DFT results

rVV10 run on VAu2 (Cmcm) finished: heat of formation = 0.01 eV per atom
r²SCAN run on NaIn(TeO3)2 (Pbca) finished: heat of formation = -1.48 eV per atom